DFT results

Q: What does r²SCAN give for Li8PuO6 (R-3)?
A: The enthalpy of formation is -2.29 eV atom⁻¹.

Task: estimate the r²SCAN result for Pt₃Sc₅ (P6₃/mcm, no. 193).
Answer: enthalpy of formation -1.09 eV atom⁻¹

Task: estimate the r²SCAN result for LaAl (Pbcm).
Answer: enthalpy of formation -0.46 eV atom⁻¹

Q: What does r²SCAN give for Au₄Cu₂Ni (I4/mmm, no. 139)?
A: The enthalpy of formation is 0.03 eV atom⁻¹.

Q: What does r2SCAN+rVV10 give for Sr5MnS6 (C2/m)?
A: The enthalpy of formation is -2.19 eV atom⁻¹.

Q: What does r2SCAN+rVV10 give for VO₃H (P2₁/m, no. 11)?
A: The enthalpy of formation is -2.06 eV atom⁻¹.

Q: What does r²SCAN give for Hf5Mn4Pt (P4/mmm)?
A: The enthalpy of formation is -0.25 eV atom⁻¹.

Q: What does r2SCAN+rVV10 give for CuAg₂SbTe₄ (I4̄2m, no. 121)?
A: The enthalpy of formation is -0.01 eV atom⁻¹.

Task: estimate the r2SCAN+rVV10 result for Tl₄TeBrF (P2₁/m, no. 11).
Answer: enthalpy of formation -0.92 eV atom⁻¹

Q: What does r2SCAN+U give for tetragonal Mn₂MgO₄?
A: The enthalpy of formation is -2.33 eV atom⁻¹.

Task: estimate the r2SCAN+rVV10 result for C₄H₆N₄O (P2₁/c, no. 14).
Answer: enthalpy of formation -0.32 eV atom⁻¹

Q: What does r2SCAN+rVV10 give for IrRhSr₂Ge₂ (Ibam, no. 72)?
A: The enthalpy of formation is -0.70 eV atom⁻¹.